Simulation summary

SnCSi₆ [#6] was studied in GFN1-xTB (tight binding), where its alloy formation enthalpy from the P3m1 parent compounds SnSi₃ and CSi₃ equals -40.53 meV per atom.

SnC₃Si₁₂ [#156] was studied in GFN1-xTB (tight binding), where its alloy formation enthalpy from the P3m1 parent compounds SnSi₃ and CSi₃ equals -27.77 meV per atom.